DFT results

DFT (PBEsol) gives the (110) FeCoB surface in Fmmm (7.1 Å film) a net magnetic moment μ of 1.1 μB per atom.
DFT-LDA predicts that a (111)-cut slab of W (about 7 Å thick, with Fe for the outermost W) has a net magnetic moment μ of 0.5 μB per atom.